| Crystal | Symmetry | System | Functional | Remark | Result |
|---|---|---|---|---|---|
| IGZO (InGaZnO4) | P2/m | lithium on the zinc site next to tin on the gallium site, Ga and Zn ordered in rows, charge +1, spin 1/2, about C1 symmetry, nucleus: Zn with 4 O at 1.92 to 1.97 Å, 2.57 Å from the atom with the most spin | HSE06 | - | ⁶⁷Zn quadrupolar coupling constant CQ -8.21 MHz; asymmetry parameter η 0.64; N↑ − N↓ in the atom's Voronoi cell 0.006 electrons; site-projected net spin of s character (PAW sphere) -0.004 electrons; p contribution to the site's PAW-sphere spin magnetisation -0.005 electrons; d-orbital spin population in the atom's PAW sphere 0.015 electrons |
| gaseous MoOCl(OMe) | - | name: chloro(methoxo)oxomolybdenum | binary-encounter-Bethe (BEB) theory on G0W0 levels//ωB97X-D3(BJ) | not checked against measurements | total electron ionization cross section at 70 eV 14.5 Å²; total electron ionization cross section at 100 eV 14.3 Å²; total electron ionization cross section at 200 eV 11.7 Å²; total electron ionization cross section at 500 eV 7.02 Å²; total electron ionization cross section at 1000 eV 4.29 Å² |
| the reaction MoO2Br2* → MoOBr2* + O* on Si-terminated Mo3Si(110) precovered with 17.7 Mo per nm² | - | 1.35 nm² cell | rev-vdW-DF2 | the barrier may be too high, as the path starts above the reactants' lowest state | molybdenum-oxygen distance in the activated complex (bond being broken) 2.48 Å; ν_imag of the transition state (magnitude, slab frozen) 132 cm^-1; q_Bader(ads) at the TS -2.33 e; ZPE correction to the forward barrier -0.01 eV |
| parallel bilayer of H-WTe2 midway between AbA BcB and AbA CaC stacking | - | atomic planes listed from the bottom, A/B/C for anions and a/b/c for cations | HSE06-D3(BJ) on r²SCAN+rVV10 geometries | not checked against measurements; sensitive to the layer spacing, which this method didn't relax | relative energy with respect to AbA BcB stacking 42.31 meV per unit cell |